B2 MnPd, +2.4% biaxial strain in the (001) plane, other dimensions held / r2SCAN (remark: not the ground state) / DOS within ~0.2 eV of E_F 0.480 states/eV per atom / mean Fermi speed 5.689 10⁵ m/s / spin polarization near the Fermi level -39.87 % / max. atomic spin moment m_s 4.308 μ_B / μ_orb of the most magnetic element 0.000 μ_B / mean in-plane stress (negative in compression) 5.003 GPa [measured: unstrained MnPd (CuAuI type, P4/mmm): ordered moment = 4.4 μB (for Mn, 298 K, neutron diffraction)]
CrFrTe₂ (R3̄m, no. 166) / AM05+U / mean atomic volume 33 Å³/atom
Al₃Pd₂ (P6₃/mmc, no. 194) / HSE06 (remark: doubtful: the cell is unstable against strain in DFT) / C11 101.9 GPa / C12 133.6 GPa / C13 98.90 GPa / C33 185.4 GPa / C44 68.79 GPa
PbAg2SnS4 (I222) / r2SCAN / calculated band-gap energy 0.8 eV
AsP₃ (R3m, no. 160), -1.5% biaxial strain in the (0001) plane / rev-vdW-DF2 (remark: doubtful: it relaxed to a cell whose proportions differ from the given one's by over 8%) / mean atomic volume 20 Å³/atom
Al₆InP₇ (R3m, no. 160), +2% uniaxial strain along [11-20], other dimensions held / r2SCAN / hole effective mass (harmonic mean over directions) 0.422 m0 / total energy per atom referenced to zero strain 4.131 meV per atom / applied uniaxial stress (σ > 0 for tension) 3.091 GPa
B₃NbTa (Amm2, no. 38), +1% uniaxial strain along [010] / r2SCAN / mean atomic volume 10 Å³/atom
Au₂InSb (P4/mmm, no. 123), +0.5% uniaxial strain along [100] / LDA / mean atomic volume 22 Å³/atom
Cd₄Mg₃Se₇ (R3m, no. 160) / PBEsol / calculated minimum direct energy gap 0.903 eV
Co₅Fe₃ (Pmmm, no. 47) / PBEsol / net spin moment 2.1 μ_B/atom
Cd₃Nb (Pm3̄m, no. 221) / HSE06 / calculated band-gap energy 0.0 eV
AuCuY₄Zn₂ (Pmm2, no. 25) / vdW-DF-C09 / mean atomic volume 21 Å³/atom
Bi₂GeTe₄ (R3̄m, no. 166), R-3m order with 20% unlike pairs / LDA (remark: doubtful: it includes the strain energy of another functional's geometry) / E − E(R3̄m order, 40% unlike pairs) 18.83 meV per atom
CaCu₄O₆Sr (P2₁/m, no. 11) / r²SCAN+rVV10 / enthalpy of formation -1.5 eV atom⁻¹
Hg₃Se₄Te₂Zn₃ (P3m1, no. 156), -4.5% uniaxial strain along [0001] / Stillinger-Weber (force field) / total energy per atom referenced to zero strain 11.64 meV per atom / applied uniaxial stress (σ > 0 for tension) -3.004 GPa
As₂Se₃ (C2/m, no. 12), +2% uniaxial strain along [010] / HSE06+D3 / calculated band-gap energy 1.0 eV [measured: unstrained As2Se3 (amorphous): optical gap = 1.8 eV (bulk glass)]